Calculated properties

- MnCu3Se4 in P-43m: r2SCAN E_f -0.36 eV per atom